crystal, space group, case, functional, average nearest-neighbor distance [Å], geometric slab thickness excluding atomic radii [Å], minimum atomic pair distance r_min [Å]
gamma-TeO2, P212121, "(010) surface, 10.2 Å film", DFT (PBE), 1.892, 9.504, 1.812
orthorhombic SrAg2, #74, "(110)-oriented surface, 10.3 Å thick film", DFT (PBE), 2.965, 9.495, 2.795